Computed values

Ge dangling bond back-bonded to two Ge and one O near the GeO₂/Ge(001) interface (0.9 Å into the Ge from interface 1, total charge +1, reaction: Ge-H + H in a bond of the channel → bare Ge + H2) was studied in r2SCAN (remark: one path at one site in one model; not checked against measurements), where its energy of the initial state relative to the neutral dangling bond alone, H2 in the gas and a hole at the valence edge of Ge equals 0.38 eV and its energy of the final state relative to the neutral dangling bond alone, H2 in the gas and a hole at the valence edge of Ge equals 0.45 eV.